Ca2RuNbO6 in I4/m
functional: MACE-MPA-0 (machine-learned potential)
lowest optical phonon at the zone centre (negative if imaginary): -129.5 cm⁻¹

NaSrHg2 in Fm-3m
functional: PBEsol
lowest optical phonon at the zone centre (negative if imaginary): 45.03 cm⁻¹

HfNb3Si3Ge in Pm
functional: MACE-MPA-0 (machine-learned potential)
lowest optical phonon at the zone centre (negative if imaginary): 85.82 cm⁻¹

TiSiO4 in F-43m
functional: PBEsol
lowest optical phonon at the zone centre (negative if imaginary): 17.26 cm⁻¹
mean electronic relative permittivity: 2.597

MoO3-II in P21/m, +1.6% uniaxial strain along [010]
functional: LDA
lowest optical phonon at the zone centre (negative if imaginary): 99.49 cm⁻¹

ThNi2 in Fd-3m
functional: AM05
lowest optical phonon at the zone centre (negative if imaginary): 93.23 cm⁻¹

RbLaS2 in R-3m, +2% biaxial strain in the (0001) plane, other dimensions held
functional: PBE
lowest optical phonon at the zone centre (negative if imaginary): 58.21 cm⁻¹

LuYAl2O6 in P4/mmm
functional: MACE-MPA-0 (machine-learned potential)
lowest optical phonon at the zone centre (negative if imaginary): -94.50 cm⁻¹